Calculated properties

| Formula | System | Method | Remark | Result |
|---|---|---|---|---|
| amorphous-phase Zr2Al2O7 | reaction Zr-O + HF → Zr-F + H-O of one molecule with one Zr-O bond, lowest found in a search over such bonds | r2SCAN+rVV10 | this method missed its lab check on reaction energies; a learned potential made the glass; the search is unsure in glasses with a metal | overall reaction energy from the free gas molecule and guest-free glass to the product (negative if downhill) -1.55 eV |
| EI fragmentation SbH2(SH) + e⁻ → [SH]⁺ + SbH2 + 2e⁻ (gas phase) | - | r2SCAN-D4//ωB97X-D3(BJ) | not checked against measurements | thermochemical threshold at 0 K 12.82 eV |
| CH2NH2* -> CH2NH* + H* on RhSi(011) with the MnP structure, Si-terminated, in the b < a < c setting | - | rev-vdW-DF2 | this method missed its lab check | intrinsic activation energy of the surface step, from the adsorbed reactant 0.94 eV |
| reaction Ru(CH2CHCHCH)(PhEt)* → Ru(PhEt)* + CH2CHCHCH* on Ru(0001) | PhEt: ethylbenzene | optB88-vdW//rev-vdW-DF2 | this method puts whole depositions too far uphill | energy of reaction with all species adsorbed separately -0.27 eV |
| amorphous InGaZnO_x (In/Ga/Zn molar ratio 4/1/1) | Ga atom (neighbours O at 1.88, 1.91, 1.92 and 1.99 Å; H at 1.72 Å; nearest metal In at 3.05 Å; 1.72 Å from the defect) at an O vacancy holding two H (charge 0; as two H on metals; the missing O was bonded to 2 In, 1 Ga and 1 Zn; nearest metals Ga at 2.0 Å, In at 2.4 Å, Zn at 2.4 Å, In at 2.5 Å and In at 3.2 Å) | LAK ΔSCF on r2SCAN geometries | not checked against measurements; a learned potential made the glass | Ga 2p core-level binding energy shift relative to the Ga average in the defect-free film -0.17 eV |
| reaction CH3C(CH2)CH2* → tmm* + H* on Mo/N-terminated β-Mo2N(001) | tmm: trimethylenemethane | harmonic transition-state theory on r2SCAN+rVV10//rev-vdW-DF2 | the same calculation in rev-vdW-DF2 missed its lab check on barriers; the program warned about an electronic state | log10 of the reverse rate coefficient in s⁻¹ per surface site at 300 °C, for unit coverages of the reacting species 5.0 |
| layered hexagonal (held flat) GaN with In on 33.3% of the cation sites | clamped to the wurtzite phase's (0001) plane at -1% biaxial strain, one quasi-random Ga32In16N48 cell | DFT-PBEsol | not checked against measurements | energy relative to the wz film 542.0 meV per formula unit |
| dissociation of adsorbed SiH2Cl to adsorbed SiHCl and H on Sc/Si-terminated ScSi(010) (unit cell with c < a < b) | - | rev-vdW-DF2 | this method missed its lab check; no saddle, as the path falls straight to the products; the top lies below the separated reactants or products | energy of the highest point on the proposed path relative to the adsorbed reactant 0.09 eV |
| [Cu(CH3O3S)(H2O)5]⁺(aq) | octahedral, doublet, ligand bound by 1 sulfuryl O; ligand, in any protonation state: methanesulfonate | B3LYP-D4/C-PCM with no outer waters | - | largest harmonic wavenumber 3840 cm^-1 |
| clean TiN (100) facet | full inhibitor layer of pyridine (bound by pyridine → C5H4N* + ½ H2), 1.78 nm² cell, 4.5 molecules per nm² | r2SCAN+rVV10 | this method missed its lab check on layers' densities and losses; its electronic state is in doubt | mean ΔEr per molecule -0.82 eV; energy change on re-adsorption of the most loosely bound inhibitor molecule -0.57 eV |
| F interstitial in amorphous In-Ga-Zn-O (In:Ga:Zn = 1:3:2) | Fermi level at the conduction band minimum, against ½F2 | hybrid DFT (HSE06) | a learned potential made the glass; not checked against measurements | standard deviation of the site-dependent formation energy for the charge state q = -1 0.20 eV |
| gaseous InCl3(NCMe)⁺ | doublet, cation of: (acetonitrile)trichloroindium | ωB97X-D3(BJ) | - | In Hirshfeld charge 0.72 e; algebraically smallest Hirshfeld charge of an individual chlorine atom -0.14 e; Hirshfeld charge of the most positive chlorine atom 0.02 e; Hirshfeld charge on the acetonitrile ligand 0.38 e; integrated spin density on the In atom (Hirshfeld partitioning) 0.01; lowest Hirshfeld spin population (Nα − Nβ) on one Cl atom 0.00 |
| the bcc Mo(110) / 2 atomic planes of hcp Ru(0001) / bcc Mo(110) junction | listed from the bottom up, matched at 14:15:14 surface cells, strained by up to 1.8%, each crystal's close-packed rows turned from the last one's by 11° then 11° | DFT-PBEsol | the same calculation in r2SCAN missed its lab check; an idealized interface; a layer is distorted or partly rebuilt | Wad (Ru/upper Mo) 5.69 J/m^2 |
| a free-standing (011) film of 8 cation layers cut from polar orthorhombic (Pca21) HfO2 | polar axis c, with 1 × (O replaced by NH) on each face per 37 Å² cell | one-shot HSE06 on r2SCAN+rVV10 orbitals and geometries | not checked against measurements; it may have no barrier to the lower form; sensitive to the arrangement of H; only metastable; the k-mesh can miss a band edge | surface ionization energy at the positive end of the polarization 5.62 eV; IP (P⁻ surface) 6.90 eV; P+ surface electron affinity 1.26 eV; electron affinity (EA) on the face with negative polarisation charge 2.55 eV; calculated VBM–CBM gap (counting any surface states) 4.4 eV |
| a-InGaZnO4 obtained at a quenching rate of 3 K ps⁻¹ | O atom (bonded to 1 In, 1 Ga and 1 Zn; 3.97 Å from the defect) at an O vacancy holding one H (charge +1; as H on metal; the missing O was bonded to 2 In and 1 Zn; nearest metals Zn at 2.1 Å, In at 2.1 Å, In at 2.1 Å, Ga at 3.0 Å and Zn at 3.5 Å) | DFT (r2SCAN) | not checked against measurements; a learned potential made the glass; without the cell's charged background, about 0.2 eV higher per unit of positive charge; with the core hole its sign may differ | O 1s BE shift (initial state only) vs. mean O BE of the defect-free film -0.41 eV; ΔEB(O 1s, initial state) with respect to the same site in the defect-free cell -0.08 eV |
| gas-phase reaction Hf(CH3)2Cp2 → Hf(cyclo[CCHCHCHCH])(CH3)Cp + CH4 | - | rev-vdW-DF2//PBE0-D3(BJ) | the same calculation in ωB97M-V missed its lab check on main-group barriers | enthalpy barrier at 298 K for one step 220.8 kJ mol⁻¹ |